Calculated properties

crystal  symmetry  functional  remark  result
Sc3Ir2Sn3  P-62m  r2SCAN  metallic, and in good metals electrons carry most of the heat  carrier thermal conductivity LσT at 300 K calculated with PBEsol 36 W/(m·K); ratio of bulk modulus to shear modulus 1.86; compressional wave velocity 4.58 km/s; shear wave velocity 2.56 km/s; average sound velocity 2.85 km/s; Debye temperature θD 314 K; minimum lattice thermal conductivity κ_min 0.74 W/(m·K)
Y3As2Se  Immm  r2SCAN  metallic, and in good metals electrons carry most of the heat  electronic heat conductivity λe at 300 K by the Wiedemann–Franz–Lorenz law 43 W/(m·K); ratio of bulk modulus to shear modulus 1.47; compressional wave velocity 5.30 km/s; shear wave velocity 3.17 km/s; average sound velocity 3.51 km/s; Debye temperature θD 360 K; minimum lattice thermal conductivity κ_min 0.77 W/(m·K)